underdense amorphous InGaZnO<sub>4</sub> of density 5.24 g/cm³, metal atom (of those within 4 Å) whose 1s level changes most at an O vacancy (charge +2) | r2SCAN ΔSCF (remark: not checked against measurements; a learned potential made the glass; some sites aren't minima in HSE06; some sites include a lasting rearrangement of the glass) | 1σ of the In 3d CLS (N = 6 sites with In as that atom) 0.34 eV
amorphous mixed oxide of indium, gallium and zinc in the atomic proportions 2:1:2, metal atom (of those within 4 Å) whose 1s level changes most at interstitial H (charge +1) | r2SCAN ΔSCF (remark: not checked against measurements; a learned potential made the glass; some sites include a lasting rearrangement of the glass) | 1σ of the In 3d CLS (N = 12 sites with In as that atom) 0.24 eV